Simulation summary

We ran r²SCAN+U on Cs₂UOI₅ [I4mm, no. 107] and found that its m*_DOS (electrons) is 21 m_0, its electron effective density of states (Nc) at room temperature is 2.3e+21 cm^-3, its energy of the next same-spin conduction band above the lowest conduction band is 0.00 eV, its mh is 1.3 m_0, its m*_DOS,h is 3.6 m_0 and its effective DOS Nv (T = 300 K) is 1.7e+20 cm^-3.

When MgInTiS4 [Imma] is calculated with DFT-r2SCAN, the magnetic moment is 0.0 μB/atom.

We ran DFT-r2SCAN on BaAu₂F₁₂ [P4̄3m, no. 215] and found that its ⟨V_Bader⟩(Ba) is 27.2 Å³, its ⟨V_Bader⟩(Au) is 11.5 Å³ and its ⟨V_Bader⟩(F) is 15.8 Å³.

We ran DFT-r2SCAN on K2CmF6 [Immm] and found that its calculated band gap with SOC is 0.58 eV.

When Pd₅AuSi [P4/mmm, no. 123] is calculated with DFT-r2SCAN, the average net Bader charge per Pd atom is -0.19 e, the average net Bader charge per Au atom is -0.19 e and the average net Bader charge per Si atom is 1.13 e.

When Ba₃YFe₂O₉ [P3̄m1, no. 164] is calculated with r²SCAN+U, the stiffness coefficient c11 is 233 GPa, the stiffness coefficient c12 is 83.8 GPa, the stiffness coefficient c13 is 74.3 GPa, the stiffness coefficient c33 is 234 GPa, the stiffness coefficient c44 is 72.5 GPa and the stiffness coefficient c14 is 14.2 GPa.

When Ba₃Zn₄Sn₂ [C2/m, no. 12] is calculated with DFT-r2SCAN, the mean atomic volume is 31 Å³/atom.

We ran r²SCAN+rVV10 on LaRhSb₂ [P4/nmm, no. 129] and found that its ε″ (interband, 0.5 eV) is 80, its ε″ (interband, 0.75 eV) is 55, its ε″ (interband, 1 eV) is 38, its ε″ (interband, 1.25 eV) is 21, its ε″ (interband, 1.5 eV) is 13 and its ε″ (interband, 2 eV) is 13.